* hawleyite (cadmium(II) sulfide), temperature: 300: Boltzmann equation in PET-MAD, on a structure that the potential relaxed and DFT didn't mean lattice thermal conductivity at 300 K by the Boltzmann equation in a learned potential 13.59 W/(m K), lattice thermal conductivity in its best direction at 300 K by the Boltzmann equation in a learned potential 13.59 W/(m K), lattice thermal conductivity in its worst direction at 300 K by the Boltzmann equation in a learned potential 13.59 W/(m K), ratio of the best direction's lattice thermal conductivity to the worst's at 300 K by the Boltzmann equation in a learned potential 1.00, mean lattice thermal conductivity with one isotope of each element at 300 K by the Boltzmann equation in a learned potential 14.31 W/(m K), mean width of the phonons, as a share of their frequency, at 300 K by the Boltzmann equation in a learned potential 1.02 %; vs observed: CdS (wurtzite, P63mc): thermal conductivity 0.16 W/(cm K) (298 K)
* ordered CuGa0.5Al0.5O2 (space group R-3m, #166), temperature: 300: Boltzmann equation in PET-MAD, on a structure that the potential relaxed and DFT didn't mean lattice thermal conductivity at 300 K by the Boltzmann equation in a learned potential 31.50 W/(m K), lattice thermal conductivity in its best direction at 300 K by the Boltzmann equation in a learned potential 40.45 W/(m K), lattice thermal conductivity in its worst direction at 300 K by the Boltzmann equation in a learned potential 27.03 W/(m K), ratio of the best direction's lattice thermal conductivity to the worst's at 300 K by the Boltzmann equation in a learned potential 1.50, mean lattice thermal conductivity with one isotope of each element at 300 K by the Boltzmann equation in a learned potential 32.56 W/(m K), mean width of the phonons, as a share of their frequency, at 300 K by the Boltzmann equation in a learned potential 1.27 %